DFT results

[r2SCAN ΔSCF on HSE06 geometries] a-HfO2/a-InGa3Zn2O8 stack, O atom (bonded to 4 Hf at 2.11 to 2.33 Å; 6.0 Å into the amorphous HfO2 from the interface) in a stack (remark: atoms' shifts narrowly missed their lab check; one small model of the interface): O 1s chemical shift from the average binding energy in the bulk-like region of the amorphous HfO2 = -0.27 eV
[RPBE] Al diffusion along the Σ5 (001) twist grain boundary in fcc Ir (remark: the same calculation in r2SCAN missed its lab check): excess energy of Al on a substitutional site over the most favorable Al configuration there = 0.00 eV, relative stability of the Al_Ir–V_Ir pair (energy above the most stable Al state there) = 1.12 eV, relative energy of the Al interstitial or interstitialcy, referenced to the most stable Al state there = 1.73 eV
[DFT-r2SCAN] TiRu [Pm-3m], bound C–vacancy pair, with the vacancy on the Ti site,, carbon with 4 Ru and 1 Ti in its coordination shell (remark: not checked against measurements): binding energy of interstitial carbon to the vacancy excluding ZPE (positive for attraction) = 0.39 eV, interstitial C–vacancy binding energy including zero-point energy (positive = attractive) = 0.43 eV
[RPBE on rescaled rev-vdW-DF2 geometries] outward diffusion of N at the Rh(100) surface, the most weakly bound atom of an adsorbed layer of 5.2 N atoms/nm² (3 per cell), with the others left on the surface, from its most stable site up to 2.15 Å deep to that on the surface (remark: not checked against measurements): overall energy barrier without zero-point correction = 0.11 eV
[r2SCAN+rVV10] slab model of the orthorhombic Pca21 HfO2 (111) surface (free-standing, 6 cation layers), polar axis c, with 1 × (OH⁻ added on the positive face and H⁺ added on the negative face), doped with 1 Si for Hf per 45 Å² cell, dopants in the middle layers (remark: not checked against measurements): mean effective coordination number (ECoN) of Si = 4.9, mean silicon bond length ⟨d⟩ = 1.789 angstrom, average Bader charge of Si = 3.20 e, average change in the vectors between bonded atoms far from any dopant = 0.02 angstrom
[HISS] cubic BN, copper substitutional on boron, net spin 3 μB at charge +1 and 2 μB at charge 0 (remark: such values missed their lab check): energy released on relaxing charge state +1 from the equilibrium geometry of charge state 0 to its own = 0.40 eV, electron–phonon coupling strength (Huang–Rhys factor) in charge state +1, from the geometry of charge state 0 = 4.5, 1D effective phonon energy ħΩ, charge +1, +1/0 CCD = 69 meV, energy released on relaxing charge state 0 from the equilibrium geometry of charge state +1 to its own = 0.42 eV, electron–phonon coupling strength (Huang–Rhys factor) in charge state 0, from the geometry of charge state +1 = 4.6, 1D effective phonon energy ħΩ, charge 0, +1/0 CCD = 72 meV
[DFT-r2SCAN] interstitial Y in amorphous Ta3N5, charge q = +3, EF − E_VBM = Eg/2, mean of the per-cell minimum-energy sites (remark: not checked against measurements; a learned potential made the glass): formation energy in the Y-rich limit (bulk Y reference) = -6.22 eV, solution energy with a gas-phase Y atom as reference = -10.33 eV
[r2SCAN+rVV10//rev-vdW-DF2] Ni(CH3CH(CH3)NC(CH3)NC(CH3)CH3)(iPr-amd) adsorbed on Al-terminated Ni2Al3(10-11), iPr-amd: N,N'-diisopropylacetamidinate (remark: the same calculation in rev-vdW-DF2 missed its lab check; some starts fell apart, so it may be short-lived): ΔE_form (ref. Ni(s), CH4(g), NH3(g), H2(g)) = 11.96 eV
[DFT-r2SCAN] amorphous Ga-Zn-O with Ga:Zn = 1:2, O atom (bonded to 1 Ga and 2 Zn; 3.77 Å from the defect) at an O vacancy holding one H (charge -1; as H on metal; the missing O was bonded to 4 Zn; nearest metals Zn at 1.8 Å, Zn at 1.8 Å, Zn at 2.0 Å, Zn at 2.2 Å and Ga at 3.1 Å) (remark: not checked against measurements; a learned potential made the glass; it may ionize in a larger cell; metals trap two of the electrons, and in HSE06 such forms are almost never as stable as charge +1; without the cell's charged background, about 0.2 eV higher per unit of positive charge; with the core hole its sign may differ): O 1s BE shift (initial state only) vs. mean O BE of the defect-free film = -0.51 eV, initial-state contribution to the O 1s binding energy shift, referenced to the same atom with no defect present = -0.13 eV
[optB88-vdW//rev-vdW-DF2] AlClI3* → AlI3* + Cl* on the Al-terminated NiAl(100) surface (remark: this method puts whole depositions too far uphill; an adsorbate has partly split): ΔEr (each adsorbed species calculated separately) = 0.07 eV
[rev-vdW-DF2] Si2H6* → SiH3SiH2* + H* on a RuSi(110) slab (CsCl type, Ru/Si-terminated) with a preadsorbed O coverage of 13.4 nm⁻², A = 0.97 nm² (remark: this method missed its lab check on clean surfaces' barriers; the surface itself rearranges; it may split as it lands; the layer has a lower arrangement that the search missed; the saddle has no imaginary mode on a rigid slab; may include a further rebuilding of the surface; DFT didn't follow the whole path): Ea from the adsorbed reactant = 0.30 eV
[DFT-r2SCAN] Ti2AlN [P63/mmc], interstitial Sb (remark: not checked against measurements; it pushes an atom of Al off its site): Sb defect formation energy (reference: elemental bulk Sb) = 2.20 eV